At the ωB97M-V//PBE0-D3(BJ) level, the gas-phase reaction SiH3(NEt2) + HF → SiH3F + HNEt2 (remark: not checked against measurements) shows a ΔH_298K for the reaction of -83.2 kJ/mol, a Gibbs free energy of reaction at 298 K and 1 bar of -86 kJ/mol, a Gibbs free energy of reaction at 500 K and 1 bar of -89 kJ/mol and a Gibbs free energy of reaction at 700 K and 1 bar of -91 kJ/mol.
At the a mean-field microkinetic model on optB88-vdW//rev-vdW-DF2 (worse than guessing on published processes) level, thermal ALD of IrSi on Si-terminated IrSi(011) (axes b < a < c) from IrF6, then SiH3Cl (doses: 10 Pa for 2 s then 100 Pa for 10 s, with 5 s purges) (remark: this model missed its lab check; some by-products' volatility is assumed; saturation is unsure, as dense layers rebuild the surface; self-limited growth, off the film's composition; the amount may depend on the film's assumed reach) shows a net Ir gain per ALD cycle at a substrate temperature of 300 °C of 13 atoms/nm², a net Si gain per ALD cycle at a substrate temperature of 300 °C of 22 atoms/nm², a net Ir gain per ALD cycle at a substrate temperature of 400 °C of 16 atoms/nm² and a net Si gain per ALD cycle at a substrate temperature of 400 °C of 27 atoms/nm².
At the r2SCAN+rVV10 level, wurtzite-structure AlN with 16.7% of its cation sites occupied by Cr (stress-free, Al40Cr8N48 SQS supercell, one configuration) shows an ECN(Al) of 4.0, a mean Al bond length of 1.889 Å, an ECN(Cr) of 4.0, a mean Cr bond length of 1.960 Å, an ECN(N) of 4.0 and a mean N bond length of 1.899 Å.
At the r2SCAN+rVV10 level, one Al atom on free-standing single-layer h-BN with an SW (55-77) defect (landing site for approach from below) (remark: this method missed its lab check; the atom heals the defect) shows a height relative to the layer mid-plane (negative below) of -2.30 Å.
According to optB88-vdW//rev-vdW-DF2, the CHNH* → CH* + NH* reaction on aluminum-terminated γ-TiAl(110) (remark: not checked against measurements) has a reaction energy with each species adsorbed separately of -1.37 eV.
At the r2SCAN+rVV10//rev-vdW-DF2 level, SiF-covered Si/Ti-terminated C54-TiSi2(131) (a < b < c setting) (lateral cell area: 1.11 nm²) (remark: not checked against measurements) shows an average formation energy per adsorbate at a coverage of 14.5 nm⁻², relative to gas-phase HF, SiH4 and H2 of -1.20 eV and an average formation energy per adsorbate at a coverage of 16.3 nm⁻², relative to gas-phase HF, SiH4 and H2 of -0.95 eV.
According to ωB97M(2)//PBE0-D3(BJ), the gas-phase reaction SiH3Cl + NH3 → SiH2Cl(NH2) + H2 (remark: not checked against measurements; the barrier from the reactants' complex may be much higher) has an enthalpy of activation at 298 K (one step, relative to separated reactants) of 143.9 kJ/mol.
According to HSE06-D3(BJ)//r2SCAN+rVV10, the reaction O-H* + Ru(EtCp)2 → O-Ru(EtCp)* + EtCpH (Ru(EtCp)2 = bis(ethylcyclopentadienyl)ruthenium) at a full inhibitor layer of aniline (bound by aniline + OH* → C6H6N* + H2O; 4.2 per nm²), less one molecule per cell, on amorphous HfO2 with 6.7×10¹⁴ OH/cm² (slab cell with a surface area of 1.19 nm²) (remark: not checked against measurements; one patch of a glass that a learned potential made) has a reaction energy with the products still adsorbed, referenced to the separated reactants of 0.94 eV and a reaction energy including product desorption, relative to the separated reactants of 1.62 eV.
According to r2SCAN+rVV10, a Sn atom (bonded to 4 N, and to 2 Ru of the surface) of intact adsorbed Sn(NMe2)4 on bare Ru(0001) (coverage 0.99 per nm²) (remark: partly dissociated, with a bond stretched by over 18%; at best metastable, as a reacted form is lower) has a shortest Sn–N bond length of 2.07 Å, a maximum Sn–N bond length of 2.48 Å, a length of the Sn-Ru bond to the substrate of 2.78 Å and a vertical offset Δz from the highest non-H atom of the pre-adsorption surface of 2.4 Å.
According to BEEF-vdW on rev-vdW-DF2 geometries, an ordered monolayer of the thiol C4H10S (R-SH → RS* + H*, R = butyl, H* on a surface anion) on bare rutile TiO2(110) (2.61 molecules per nm², 1 per cell) (remark: this kind of calculation missed its lab check; sensitive to the slab's thickness; such changes were mostly too negative) has a work function shift relative to the uncoated surface, from the vacuum potential step in the absence of band bending of -0.64 eV.
At the r2SCAN meta-GGA level, a native silicon interstitial in alpha-quartz silicon(IV) oxide (P3_221, No. 154) (net magnetization 0 μB (q = +4), 1 μB (q = +3), metastable geometry for q = +4) (remark: a lower electronic state was found; one charge is never the lowest (negative U); an unsure charge correction; such energies were too low in their lab check) shows a vertical emission energy for radiative capture of an electron by the defect in charge state +4 of 3.63 eV and a vertical photoionization energy for hole emission from charge state +4 of 2.98 eV.
According to r2SCAN+rVV10, the reaction CH3* → CH3(g) (desorption of a radical) at a surface Ga atom on otherwise unpassivated GaAs(110) surface (with a bare neighbouring As atom, 1.35 nm² surface cell) has a length of the Ga-C bond before it breaks of 1.96 Å.